bare monoclinic ZrO2(-111), recoil ejection of O from the surface, kick 25° from the outward normal at a random open azimuth to the O atom, which has 2 O-Zr bonds to the surface and is outermost, 1.33 nm² cell at 0 K, one trajectory after a recoil of 13.18 eV; r2SCAN molecular dynamics; backward pull on the O atom 5.11 fs into the trajectory 4.74 eV/Å; backward pull on the O atom 9.92 fs into the trajectory 5.52 eV/Å; backward pull on the O atom 16.31 fs into the trajectory 3.47 eV/Å; backward pull on the O atom 23.44 fs into the trajectory 2.49 eV/Å; backward pull on the O atom 32.38 fs into the trajectory 1.72 eV/Å; backward pull on the O atom 44.7 fs into the trajectory 0.98 eV/Å